Calculations on a free-standing (111) slab of polar orthorhombic (Pca21) Hf0.5Zr0.5O2 with 5 cation layers (polar axis c, Hf and Zr in alternate planes, with 1 × (3 O replaced by 2 N) on each face per 45 Å² cell) with r2SCAN+rVV10 (remark: not checked against measurements) yield a polar displacement at the film center normalized to the bulk value (along the bulk polar direction) of 72 %, a size of the in-plane polar shift between the cation and anion sublattices in the middle of the film of 0.209 Å and a surface-normal component of the polar displacement at mid-thickness (cations vs. anions, toward the positive face) of 0.060 Å.

With r2SCAN+rVV10, we obtain for a free-standing (101) film of 6 cation layers cut from polar orthorhombic (Pca21) ZrO2 (polar axis c, bare) (remark: not checked against measurements; it may have no barrier to the lower form; only metastable) a polar displacement at the film center normalized to the bulk value (along the bulk polar direction) of 51 %, a size of the in-plane polar shift between the cation and anion sublattices in the middle of the film of 0.145 Å and a surface-normal component of the polar displacement at mid-thickness (cations vs. anions, toward the positive face) of 0.068 Å.